Q: What does ωB97M(2)//PBE0-D3(BJ) give for the gas-phase reaction TiCp2Me2 + H2O → TiCp2Me(OH) + CH4 (remark: not checked against measurements; the barrier from the reactants' complex may be much higher)?
A: The enthalpy of activation at 298 K (one step, relative to separated reactants) is 76.0 kJ mol⁻¹.